Simulation summary

gas-phase oxidative addition Rh(hfac)(CO) + NH3 → RhH(hfac)(NH2)(CO), hfac: hexafluoroacetylacetonate by ωB97M-V//ωB97X-D3(BJ) (remark: this method missed its lab check on activation energies) => ΔH‡ (298 K, singlet path, vs. separated reactants) -1.5 kJ mol⁻¹
the gas-phase reaction PH2(NiPr2) → PH2(NHiPr) + propene by CCSD(T)//PBE0-D3(BJ) (remark: not checked against measurements) => ΔH‡ (298 K), one step 279.7 kJ mol⁻¹